First-principles data

Compound	Space group	Theory	Auxiliary-field quantum Monte Carlo correction to the cohesive energy [eV/atom]
SiB₂O₅	C2, #5	AFQMC on cohesion (against r2SCAN)	-0.07